First-principles data

Mg9Ge5 (P63/m) was studied in r2SCAN, where its density equals 3.48 g cm⁻³, its formation energy with respect to competing phases equals 71 meV atom⁻¹ and its crystal binding energy relative to isolated atoms equals 2.75 eV atom⁻¹.
Within HSEsol, Ag$_8$Cd$_3$Zn$_{12}$Ga$_8$SnS$_{32}$ (P1, triclinic) is found to have a magnetization M of 0.00 μ_B/atom.
Within PBEsol, the (001) face of W$_3$Cr$_5$ (Amm2, orthorhombic) (spin polarisation off) is found to have a γ$_{surf}$ of 3.37 J/m2.
The (001) surface of Tm3ZnN (Pnma) was studied in r2SCAN, where its γ$_{surf}$ equals 1.51 J/m2.
The (010) face of Li$_4$Co$_3$Ti$_3$Nb$_2$O$_{16}$ (Cm, monoclinic) was studied in r2SCAN (remark: on the second side of (010), C next to Co, H to O), where its r2SCAN energy of CH$_4$ fragments coadsorbed on neighboring sites equals 0.88 eV.
Within r2SCAN+D4, Ge$_5$Te$_6$ (R$\bar{3}$m, rhombohedral) is found to have a formation energy per atom of -0.03 eV atom⁻¹.
Within r2SCAN, RhZr$_{23}$N$_{12}$ (Pmm2, orthorhombic) (spin polarisation off) is found to have a formation energy per atom of -1.32 eV atom⁻¹.
Within r2SCAN, the (01-15) surface of MgAl5O7N (R3m) (remark: may be polar) is found to have a γ$_{surf}$ of 2.23 J/m2.
DyBiTe$_3$ (R3m, rhombohedral) was studied in HSE06+D3 (remark: 4f levels left out), where its computed E$_g$ equals 1.10 eV.
Within r2SCAN, the (101) face of rutile rhodium(IV) oxide is found to have a γ$_{surf}$ of 1.74 J/m2.
The (101) face of RhSe$_2$ (rhodium diselenide) (Pnma, orthorhombic) was studied in PET-MAD, on structures that it relaxed and DFT didn't (remark: on (101), C next to Rh, H to Se), where its CH$_4$ dissociation final-state energy E$_{FS}$ (adjacent fragments, ML potential energies and geometries) equals 0.12 eV.
Within r2SCAN+rVV10, Li$_2$Se$_2$ (dilithium diselenide) (P$\bar{1}$, triclinic) is found to have a bulk modulus B of 31 GPa.
Within r2SCAN+rVV10, Ca$_2$ZnS$_3$ (Cc, monoclinic) is found to have a density of 3.12 g cm⁻³, a formation energy with respect to competing phases of 128 meV atom⁻¹ and a crystal binding energy relative to isolated atoms of 4.40 eV atom⁻¹.
Within r2SCAN, CaZr$_3$O (Cmcm, orthorhombic) is found to have an elongation of the equilibrium crystal habit of 1.08, a particle flatness (Wulff model) of 1.14, a relative area of the most exposed facet family in the Wulff construction of 24 %, a weighted surface energy of the Wulff shape of 1.29 J/m2, a formation energy of a 5 nm nanoparticle of -0.741 eV atom⁻¹ and a sphericity of the equilibrium crystal shape of 0.93.
The (0001) face of Y$_3$MnCo$_8$ (R3m, rhombohedral) was studied in r2SCAN, where its r²SCAN ΔE$_{ads}$(H) equals -0.74 eV, its r²SCAN ΔE$_{ads}$(N) equals -1.87 eV and its E$_{ads}$(H) − E$_{ads}$(N) (r2SCAN) equals 1.14 eV.
Zn$_{24}$Ga$_{24}$PO$_{24}$N$_{23}$ (Cm, monoclinic) was studied in r2SCAN, where its density equals 5.82 g cm⁻³, its formation energy with respect to competing phases equals 93 meV atom⁻¹ and its crystal binding energy relative to isolated atoms equals 4.03 eV atom⁻¹.
CdIn$_2$F$_4$ (I4/mmm, tetragonal) was studied in r2SCAN+rVV10, where its computed E$_g$ equals 2.60 eV.
Within r2SCAN+rVV10, Ag5Cd3 (C2/m) is found to have a density of 10.13 g cm⁻³, a crystal binding energy relative to isolated atoms of 2.54 eV atom⁻¹ and an electronic density of states at the Fermi level N(E$_F$) of 0.257 per eV per atom.
Within HSE06, Gd$_6$WO$_{12}$ (R$\bar{3}$, rhombohedral) is found to have a computed E$_g$ of 4.40 eV.
Within r2SCAN, Ca$_3$Ga$_3$Al (Imm2, orthorhombic) is found to have a magnetization M of 0.00 μ_B/atom.
Within r2SCAN, the (010) face of Y$_3$Ge$_7$ (Cmmm, orthorhombic) (remark: on the Y side of (010), next to Ge and Y) is found to have a dissociation barrier of adsorbed N$_2$ (r2SCAN) of 1.67 eV, a r²SCAN barrier height E$_b$ for dissociative chemisorption of gaseous N$_2$ of 1.02 eV, a r2SCAN energy of N$_2$ fragments coadsorbed on neighboring sites of -0.68 eV and an E$_{TS}$ for N$_2$ dissociation in r2SCAN of 1.019 eV.
The (011) face of K$_2$Te$_3$ (dipotassium tritelluride) (Pnma, orthorhombic) was studied in r2SCAN+rVV10, where its γ$_{surf}$ equals 0.25 J/m2.
Within r2SCAN, the (013) face of Zr$_6$C$_2$O (Pnnm, orthorhombic) is found to have a γ$_{surf}$ of 2.34 J/m2.
Within r2SCAN+rVV10, Ca2CuGa (Pmc21) is found to have a bulk modulus B of 41 GPa.
WAlSi (P3212) was studied in LDA, where its bulk modulus B equals 211 GPa.
CaCu$_2$S$_2$ (P$\bar{3}$m1, trigonal) was studied in HSE06, where its magnetization M equals 0.00 μ_B/atom.
Within mBJ, BiSbTe$_3$ (R3m, rhombohedral) is found to have a computed difference between the lowest direct gap and the fundamental band gap in mBJ of 0.00 eV.
Within r2SCAN, Sc23MoSe24S24 (P1) (remark: the magnetic order is undecided) is found to have a largest atom-resolved magnetic moment of 1.90 μ_B, a magnetization of 0.02 T and a min(E$_{non}$-FM) − E$_{FM}$ of 0.0 meV per magnetic atom.
Within r2SCAN+rVV10, LaGeSb (Cmcm, orthorhombic) is found to have a bulk modulus B of 69 GPa.
Within r2SCAN, the (11$\bar{2}$0) face of BaFe$_2$Al$_9$ (P6/mmm, hexagonal) is found to have a γ$_{surf}$ of 1.33 J/m2.
Within r2SCANh, GaAlN2 (P3m1) is found to have a computed lowest direct bandgap of 4.19 eV, a density of 4.78 g cm⁻³ and a formation energy with respect to competing phases of 8 meV atom⁻¹.
The (114) face of VNi$_5$Cu$_2$ (I4/mmm, tetragonal) (spin polarisation off) was studied in RPBE, where its work function equals 4.79 eV.